{"formula": "KF", "sg": "Fm-3m", "xc": "PBE", "zone-center transverse-optic mode frequency ωTO [cm⁻¹]": 165, "observed": "zone-centre TO phonon = 191 cm⁻¹ (300 K, absorption spectra)"}
{"formula": "rock-salt NaBr", "sg": "Fm-3m, No. 225", "xc": "BLYP", "zone-center transverse-optic mode frequency ωTO [cm⁻¹]": 106, "observed": "zone-centre TO phonon = 134 cm⁻¹ (infrared reflectivity oscillator fit)"}
{"formula": "rock-salt EuS", "xc": "PBE0", "zone-center transverse-optic mode frequency ωTO [cm⁻¹]": 169, "observed": "zone-centre TO phonon = 178 cm⁻¹ (300 K)"}
{"formula": "spinel ZnFe2O4", "sg": "Fd-3m", "xc": "r2SCAN+U", "remark": "the highest polar mode's", "zone-center transverse-optic mode frequency ωTO [cm⁻¹]": 523}
{"formula": "orthorhombic Nb2Bi2SrO9", "xc": "r2SCAN+D3", "remark": "the highest polar mode's", "zone-center transverse-optic mode frequency ωTO [cm⁻¹]": 894}
{"formula": "cubic AlP", "xc": "optB86b-vdW", "zone-center transverse-optic mode frequency ωTO [cm⁻¹]": 432, "observed": "zone-centre TO phonon = 54.5 meV (zincblende)"}
{"formula": "orthorhombic YFeO3", "sg": "Pnma", "xc": "PBEsol+U, on the crystal relaxed again in that, with a U of 3.5 eV on Fe", "remark": "the highest polar mode's", "zone-center transverse-optic mode frequency ωTO [cm⁻¹]": 538}
{"formula": "zinc-blende GaP", "sg": "F-43m, No. 216", "xc": "vdW-DF-cx", "zone-center transverse-optic mode frequency ωTO [cm⁻¹]": 354, "observed": "zone-centre TO phonon = 367.3 cm⁻¹ (sphalerite, 298 K, Raman scattering)"}
{"formula": "wurtzite CdS", "sg": "P63mc, No. 186", "xc": "PBE0", "remark": "the highest polar mode's", "zone-center transverse-optic mode frequency ωTO [cm⁻¹]": 231, "observed": "zone-centre TO phonon = 228 cm⁻¹ (wurtzite, A1 (E parallel to c))"}
{"formula": "monoclinic Ti3Na2O7", "sg": "P21/m, No. 11", "xc": "LDA", "remark": "the highest polar mode's", "zone-center transverse-optic mode frequency ωTO [cm⁻¹]": 913}
{"formula": "B1 KI", "xc": "r2SCAN+D3", "zone-center transverse-optic mode frequency ωTO [cm⁻¹]": 108, "observed": "zone-centre TO phonon = 100 cm⁻¹ (Raman scattering)"}
{"formula": "rock-salt NaI", "xc": "HSEsol", "zone-center transverse-optic mode frequency ωTO [cm⁻¹]": 117, "observed": "zone-centre TO phonon = 117 cm⁻¹ (infrared reflectivity oscillator fit)"}